{"formula": "Al solute at the Σ5(310)[001] STGB in fcc Ir", "case": "1 solute atom per 0.94 nm²", "xc": "r²SCAN", "remark": "not checked against measurements", "FS segregation energy with the solute in its most stable site on either fracture surface, substitutional site in bulk Ir as zero (negative = bound) [eV]": -0.89}